compound & space group & theory & result \\
\hline
CaReO$_{4}$ & #60 & r²SCAN shifted to the HSE06 gap & long-wavelength index of refraction 2.36; electronic part of the relative permittivity (ε$_{el}$) 5.55; real refractive index (589 nm) 1.66; double refraction at long wavelengths 0.381; birefringence (λ = 589 nm) 0.378; absorption threshold for vertical transitions at α = 1 μm⁻¹ 1.63 eV \\
ordered ZnBr$_{1.5}$Cl$_{0.5}$ & #25 & r²SCAN+rVV10 shifted to the HSE06 gap & long-wavelength index of refraction 1.87; electronic part of the relative permittivity (ε$_{el}$) 3.49; real refractive index (589 nm) 1.91; double refraction at long wavelengths 0.028; birefringence (λ = 589 nm) 0.032; Abbe number 32 \\
ordered Na$_{0.5}$Li$_{0.5}$PbCl$_{3}$ & #146 & r²SCAN+rVV10 shifted to the HSE06 gap & long-wavelength index of refraction 1.92; electronic part of the relative permittivity (ε$_{el}$) 3.70; real refractive index (589 nm) 1.98; double refraction at long wavelengths 0.030; birefringence (λ = 589 nm) 0.034; Abbe number 24 \\
In$_{3}$SbTe$_{6}$ & #11 & r²SCAN shifted to the HSE06 gap + SOC & long-wavelength index of refraction 4.53; electronic part of the relative permittivity (ε$_{el}$) 20.6; real refractive index (589 nm) 4.00; double refraction at long wavelengths 0.561; birefringence (λ = 589 nm) 0.474; absorption threshold for vertical transitions at α = 1 μm⁻¹ 0.50 eV \\